Simulation summary

According to optB88-vdW//rev-vdW-DF2, a C5H5 overlayer on Si-terminated NbSi$_{2}$(10$\bar{1}$2) (2.05 nm² cell) (remark: not checked against measurements) has an adsorbate formation energy averaged over the layer, 3.9 nm⁻², with chemical potentials set by CH$_{4}$(g) and H$_{2}$(g) of 5.42 eV, an adsorbate formation energy averaged over the layer, 4.4 nm⁻², with chemical potentials set by CH$_{4}$(g) and H$_{2}$(g) of 5.59 eV and an adsorbate formation energy averaged over the layer, 5.9 nm⁻², with chemical potentials set by CH$_{4}$(g) and H$_{2}$(g) of 6.00 eV.
At the r2SCAN+rVV10//rev-vdW-DF2 level, the (100) facet of CoSi, Co/Si-terminated, with adsorbed OH (1.17 nm² cell) (remark: not checked against measurements; the surface itself rearranges; at best metastable in rev-vdW-DF2; the energy of spin polarization is rev-vdW-DF2's; the slab's lower magnetic state isn't used) shows an adsorbate formation energy averaged over the layer, 11.9 nm⁻², with chemical potentials set by H$_{2}$O(g) and H$_{2}$(g) of -0.66 eV and an adsorbate formation energy averaged over the layer, 15.4 nm⁻², with chemical potentials set by H$_{2}$O(g) and H$_{2}$(g) of -0.42 eV.